First-principles data

crystal, space group, method, L* value, a* coordinate in CIELAB color space, CIELAB yellow-blue coordinate b*, C* value in CIELAB color space
cubic Ti4Rh7Ge6, "Im-3m, #229", DFT-r2SCAN, 78, 1, 0.00, 1
monoclinic Y6PtTe5, "C2/m, #12", r2SCAN+rVV10, 58, 3, -1, 3
ScPd5Zn2, I4/mmm, DFT-r2SCAN, 78, 0.00, -7, 7
tetragonal PrCuGa3, "I4mm, #107", DFT-r2SCAN, 82, 0.00, 1, 1
tetragonal Sc4Co, "I41/amd, #141", DFT-r2SCAN, 76, 0.00, 1, 1
tetragonal ScMn2Ge2, "I4/mmm, #139", DFT-r2SCAN, 75, -2, 1, 2
tetragonal ordered Zr0.2Ti0.8Fe, "P4/mmm, #123", DFT-r2SCAN, 75, 1, 1, 2
orthorhombic LaIrC2, "Amm2, #38", DFT-r2SCAN, 72, 2, 5, 5